Computed values

(CH8N5)(C4N5) (P21) | r2SCAN | shear modulus G: 4 GPa | Young's modulus E: 11 GPa
Sc4As3S (Pm-3m) | r2SCAN | formation enthalpy: -1.75 eV/atom
orthorhombic KPtAg (Imma) | the Boltzmann equation for a metal (r²SCAN, scaled by Ziman's formula, with PBEsol's spin-orbit correction) | electrical resistivity due to phonon scattering at 77 K in the Ziman approximation, using r2SCAN with any correction for spin-orbit interaction: 9.74 micro-ohm cm
La5Si3O (I4/mcm) | r²SCAN, with independent particles | extinction coefficient k of the film at 365 nm: 2.24 | film RI at 365 nm: 2.19